First-principles data

Task: estimate the PBEsol result for the (110) face of Ca3Mg2Ag (P4/mmm, no. 123) (10.5 Å thick film).
Answer: calculated bandgap 0.00 eV

Task: estimate the PBEsol+D3(BJ) result for the (010) face of CsK2Br3 (Immm, no. 71) (13.7 Å thick film).
Answer: calculated bandgap 4.21 eV

Task: estimate the HSE06 result for the (11-20) surface of MgSc2Se (R-3m) (7.2 Å film).
Answer: calculated bandgap 0.00 eV

Q: What does r2SCAN give for HfZr4BN4 (Cm, no. 8)?
A: The calculated bandgap is 0.00 eV.

Q: What does SG4 give for the (10-10) face of Ag2V3S6Te (P-62m, no. 189) (4.7 Å thick film)?
A: The calculated bandgap is 0.00 eV.

Q: What does HSE06 give for a slab cut parallel to the (110) plane of Hf2MnRh (~9 Å thick)?
A: The calculated bandgap is 0.00 eV.

Task: estimate the HSE12s result for Pd2Au3Sn2 (C2/m, no. 12).
Answer: calculated bandgap 0.00 eV

Task: estimate the HSE06 result for the (110) surface of MgGa2GeO6 (C2/c) (12.9 Å film).
Answer: calculated bandgap 4.11 eV

Q: What does PBEsol give for YSc3Al4 (Im-3m, no. 229)?
A: The calculated bandgap is 0.00 eV.

Q: What does HSE06 give for a slab cut parallel to the (100) plane of YPd2Ga (roughly 7 Å in thickness, outermost Ga sites occupied by In)?
A: The calculated bandgap is 0.00 eV.

Q: What does HSE03+SOC give for Cs2PbZn2S4 (C2/m, no. 12)?
A: The calculated bandgap is 1.96 eV.

Task: estimate the HSE12s result for the (311) face of antifluorite Mg2Si (17.2 Å thick film).
Answer: calculated bandgap 0.29 eV
Experiment gives bulk Mg2Si (antifluorite, Fm-3m) a band gap of 0.77 eV (0 K).

Q: What does HISS give for the (110) face of Ga2GeSe (I-42d, no. 122) (6.1 Å thick film)?
A: The calculated bandgap is 0.87 eV.

Q: What does rSCAN give for TlNO2 (P3121)?
A: The calculated bandgap is 1.74 eV.

Task: estimate the HSE06 result for the (110) face of TaPd5Zn4 (P4/mmm, no. 123) (4.0 Å thick film).
Answer: calculated bandgap 0.00 eV

Task: estimate the HSE06 result for MgPd8 (I4/mmm, no. 139).
Answer: calculated bandgap 0.00 eV

Task: estimate the HSE12 result for the (100) face of InGa2As2Sb (I-4m2, no. 119) (4.2 Å thick film).
Answer: calculated bandgap 1.67 eV

Q: What does HSE06 give for the (10-10) face of YAgAl (P-62m, no. 189) (12.4 Å thick film)?
A: The calculated bandgap is 0.00 eV.

Q: What does HISS+SOC give for La3YSi4 (Amm2, no. 38)?
A: The calculated bandgap is 0.00 eV.

Q: What does PBEsol give for the (11-20) face of CsGeSbBr6 (P312, no. 149) (7.2 Å thick film)?
A: The calculated bandgap is 2.71 eV.

Q: What does HSE06 give for Y4HfN5 (I4/m, no. 87)?
A: The calculated bandgap is 0.00 eV.

Q: What does HISS+SOC give for the (0001) surface of Ca3InN3 (P63/m) (10.0 Å film)?
A: The calculated bandgap is 2.20 eV.

Task: estimate the HSE06 result for MgTaRh2 (P4/mmm, no. 123).
Answer: calculated bandgap 0.00 eV

Task: estimate the optB88-vdW result for the (101) face of NbMoN (P4/nmm, no. 129) (11.4 Å thick film).
Answer: calculated bandgap 0.00 eV

Task: estimate the HISS+SOC result for the (001) surface of CuPbAsO4 (P-1) (15.0 Å film).
Answer: calculated bandgap 3.09 eV

Task: estimate the HSE03 result for PrSn2 (Cmmm, no. 65).
Answer: calculated bandgap 0.00 eV

Task: estimate the HSE12s result for B2Al8P2SbAs7 (Pm).
Answer: calculated bandgap 0.17 eV

Task: estimate the rev-vdW-DF2 result for the (110) surface of ScZrRh2 (Fm-3m) (11.4 Å film).
Answer: calculated bandgap 0.00 eV

Q: What does SG4 give for the (001) surface of Au6Ag5Ge (Immm) (12.2 Å film)?
A: The calculated bandgap is 0.00 eV.

Task: estimate the r2SCAN result for a two-dimensional crystal of Pt3S2Se4.
Answer: calculated bandgap 1.59 eV

Task: estimate the r2SCAN+SOC result for Nb2RhAl3 (P63/mmc, no. 194).
Answer: calculated bandgap 0.00 eV

Q: What does r2SCAN+D4 give for Cs2K4I5Br (Amm2, no. 38)?
A: The calculated bandgap is 4.46 eV.